First-principles data

crystal  case  method  remark  result
Ru(101̄0) surface carrying 8.7 adsorbed fluorine atoms per nm², with no termination before adsorption  reaction 1/2 F2(g) → F(surface), 0.92 nm² surface cell  rev-vdW-DF2//r2SCAN+rVV10  r2SCAN+rVV10 missed its lab check; its electronic state is in doubt; r2SCAN+rVV10's magnetism here may be an artefact  mean reaction energy (from zero up to this coverage) -3.14 eV; mean reaction energy (from 6.5 per nm² up to this coverage) -2.85 eV
initially bare Au(100), after adsorbing 5.9 I per nm²  reaction I(g) → I(surface), 1.34 nm² cell  RPBE//r2SCAN+rVV10  r2SCAN+rVV10 missed its lab check  mean reaction energy (from zero up to this coverage) -1.55 eV